Simulation summary

According to PET-OMat-S (machine-learned potential), La₃Pb in Pm3̄m, no. 221 has an atomic volume of 33 Å3/atom.